Formula & Space group & Case & Method & Remark & Ionization potential [eV] & experiment \\
\hline
tetragonal HfO4Si (100) surface & P4/nbm, tetragonal & 5.0 Å film & HSE06@PBE & - & 8.75 & - \\
rhombohedral ordered Sc0.25In0.25Al0.5N (11-20) surface & R-3m, rhombohedral & 6.2 Å film & GGA-PBE & - & 4.53 & - \\
tetragonal ordered RbBr0.5I0.5 (110) surface & P4/mmm, tetragonal & 14.2 Å film & HSE06@PBE & - & 6.45 & - \\
trigonal In3P2Sb (11-20) surface & P3m1, trigonal & 8.6 Å film & GGA-PBEsol & - & 4.93 & - \\
Ga2AsN & Cm & (010) surface, 5.3 Å film & GGA-PBE & - & 5.32 & - \\
trigonal GeSeSn2Te2 (11-20) surface & P3m1, trigonal & 6.5 Å film & GGA-PBE & - & 4.69 & - \\
trigonal PtS2 & P-3m1, trigonal & two-dimensional structure, 4 layers & GGA-PBE & - & 5.29 & - \\
ordered K0.5Na0.5H & - & slab model of the (110) surface, about 10 Å thick ({100} on the underlying cubic axes), with Ag for the outermost K & LAK & - & 4.42 & - \\
h-MgO (11-20) surface & P63/mmc, hexagonal & 5.3 Å film & GGA-PBE & - & 5.34 & MgO (Fm-3m): ionisation energy 9.1 eV (UPS) \\
monoclinic InGaO3 & C2/m & (100) surface, 12.7 Å film & DFT-LDA & - & 6.98 & - \\
trigonal ordered CdSe0.5Te0.5 (11-20) surface & P3m1, trigonal & 4.5 Å film & revPBE & - & 5.68 & - \\
zinc-blende Sn0.5Ge0.5 (110) surface & - & 6.5 Å film, hydrogen-capped & GGA-PBEsol & - & 4.60 & - \\
trigonal BiITe & P3m1, trigonal & two-dimensional structure, 2 layers & HSE06@PBE & doubtful & 6.15 & - \\
orthorhombic O4Sn3Zn & Pmm2, orthorhombic & two-dimensional structure, 3 layers & PBE+D3(BJ) & doubtful & 3.74 & - \\
Cd2HgF6 & Immm & (100) surface, 5.8 Å film & GGA-PBEsol & - & 7.14 & - \\
trigonal ordered Sc0.5Al0.5N (11-20) surface & P3m1, trigonal & 6.7 Å film & vdW-DF-C09 & - & 4.35 & - \\